DFT results

crystal	space group	theory	result
intermetallic Ca8Ag2In	Cm	r2SCAN	Ca-3d N(EF) per eV per Ca atom 0.70; Ag-4d N(EF) per eV per Ag atom 0.026; In-5s N(EF) per eV per In atom 0.015; In-5p N(EF) per eV per In atom 0.68
Ba2Ir3As4 (barium iridium arsenide)	Fmmm	r2SCAN	Ba-5d N(EF) per eV per Ba atom 0.47; Ir-5d N(EF) per eV per Ir atom 0.93; As-4s N(EF) per eV per As atom 0.018; As-4p N(EF) per eV per As atom 0.61